Calculated properties

Fe2 cluster on freestanding monolayer MoS2 with one in 16 top S atoms missing, not reacted with the substrate by rev-vdW-DF2 (remark: the same calculation in r2SCAN+rVV10 missed its lab check; only one of the forms has an atom in the vacancy; its magnetic state differs between methods) -> heaped or upright minus flat-lying energy difference 2.21 eV
bare rutile TiO2(110), C atom (in C2H6N; bonded to 3 H and N; one of 2 alike) of reacted Hf(NMe2)4 (split into C6H18HfN3 (on O and Ti) and C2H6N (on Ti)), coverage 0.87 per nm² by r2SCAN ΔSCF on r2SCAN+rVV10 geometries (remark: its lab check passed, but had no case like this; other products may be lower) -> E_B(C 1s) (adsorbate-free surface E_vac = 0, calibrated to one experimental line) 291.19 eV
Ta + Hg system (two neutral atoms in free space), lowest-energy electronic solution found, classical scattering integral over the repulsive part of the pair potential, energy as E_CM by scalar-relativistic MP2 (remark: not checked against measurements; less sure, as one determinant describes the pair poorly) -> momentum-transfer cross section at 100 eV 5.64 Å², momentum-transfer cross section at 300 eV 3.72 Å²
elemental silicon-I, complex of a substitutional selenium dopant and a substitutional indium dopant, charge state 0, total spin 1/2, approximate point group C3v by PBEsol on HSE06 geometries (remark: probably depends on the cell's size) -> integrated spin density summed over all In sites 0.02 electrons, integrated spin density summed over all Se sites 0.04 electrons, integrated spin density summed over all Si sites 0.94 electrons
reaction [TaO(OH)4(H2O)]⁻(aq) + C2H6O2(aq) ⇌ [Ta(C2H4O2)(OH)4]⁻(aq) + 2 H2O, ligand, in any protonation state: ethylene glycol by ωB97M-V/C-PCM//B3LYP-D4 with no outer waters (remark: not checked against measurements, and ωB97M-V/SMD's mean absolute error on binding constants is 9.3 log units) -> logarithm of the equilibrium constant (log_10 K) at 25 °C 6.4
bare alpha-quartz SiO2(0001) capped by Si–O–Si bridges, one impact of a neutral 25 eV Kr atom, incident along the normal, aimed at a point 0.1 Å from the highest Si atom, on a line that passes 1.57 Å from O at the top and 1.51 Å from O 0.1 Å below the top, slab at 0 K, depths below the host's highest atom, negative above it by r2SCAN molecular dynamics (remark: one trajectory, not a mean) -> depth z of the projectile 106.8 fs into the simulation -1.18 Å, depth z of the projectile 147.7 fs into the simulation -1.75 Å
hydroxyl-terminated α-Al2O3(0001) (15.3 μ-OH/nm²), band of the umbrella of CH3 bonded to Si (2 modes per cell) at the reacting site after the step O-H* + O-SiMe2(NMe2)* → (O)2SiMe2* + HNMe2 (earlier: SiMe2(NMe2)2 binds at O-H and loses NMe2 as HNMe2), slab model with a cell area of 1.4 nm² by PBEsol (remark: not checked against measurements; the product may have lower forms) -> infrared intensity I_⊥ (per cell, field perpendicular to the surface plane) 39 km/mol
Rh(hfac)(CO)2 adsorbed on Rh(211) precovered with 5.6 Al per nm², 1.78 nm² cell, hfac: hexafluoroacetylacetonate by optB88-vdW//rev-vdW-DF2 (remark: the same calculation in rev-vdW-DF2 missed its lab check on clean surfaces; it may split as it lands; it binds differently on the clean surface) -> change in adsorbate binding energy from the clean surface (positive = weakened, negative = strengthened) -1.64 eV
bare InAs(110), etch step CH2F2(g) → CH2F (on 1 As) + F (on 1 In) (CH2F2 breaking its C-F bond), 1.57 nm² cell by r2SCAN+rVV10 -> ZPE correction to E_a (adsorbed state → TS) -0.06 eV, vibrational zero-point correction to the saddle-point energy relative to the infinitely separated reactants -0.04 eV, ZPE(adsorbed reactant state) − ZPE(separated reactants) 0.02 eV, ZPE(product) − ZPE(separated reactants) -0.03 eV
Si on Hf's site near the interface of amorphous HfO2 on amorphous InGaZn4O7, 2.5 Å into the amorphous HfO2 from interface 1, at a site bonded to 7 O by r2SCAN (remark: one site in one model; a metastable level in HSE06; includes a wider rearrangement of the stack; not converged with the cell's size; the same calculation in HSE06 missed its lab check) -> thermodynamic transition level ε(+1/0) relative to the valence band maximum of amorphous InGaZn4O7 0.55 eV
a-In–Ga–Zn–O with cation ratio In:Ga:Zn = 2:3:1, O atom (neighbours Ga at 1.84 Å (which has 4 O), Ga at 1.86 Å (4 O), Zn at 2.01 Å (5 O)), quenched structure 3, no defects, broadening of 1 eV, energy axis shifted so the ZnO peak matches experiment by r2SCAN with a full core hole (remark: such values missed their lab check; a learned potential made the glass) -> oxygen K-edge XAS onset (0.25 Mb cross-section threshold) 532.46 eV, O K-edge XAS centroid (528–548 eV) 538.82 eV, position of the 1st of 3 absorption peaks at the O K edge 534.0 eV, E_peak (O K-edge XAS, 2nd of 3 peaks) 537.4 eV, O K-edge XANES peak position (peak 3 of 3) 544.8 eV
molybdenum monophosphide (MoP) (P-6m2, hexagonal), manganese incorporated on the molybdenum sublattice, Δμ_i ≤ 0 and vacancy E_f ≥ 0 as the only bounds on the rich limits, no limits from other compounds by optB86b-vdW on r2SCAN geometries (remark: not checked against measurements) -> heat of solution of bulk manganese at the Mo-rich limit 0.89 eV, heat of solution of bulk manganese at the P-rich limit -0.48 eV